α-aluminium oxide (R$\bar{3}$c, No. 167) / r²SCAN, averaged at 300 K / mean hole mass 3.37 mₑ
CrLuC$_{2}$ (P6$_{3}$/mmc, No. 194) / r2SCAN / net magnetic moment 0.00 μB/atom
rhombohedral Cs4ZnGe3Cl12 (R3m) / r²SCAN+rVV10 / net magnetic moment 0.00 μB/atom
AlLa$_{3}$O (Pm$\bar{3}$m, No. 221) / r2SCAN / computed band gap 0.00 eV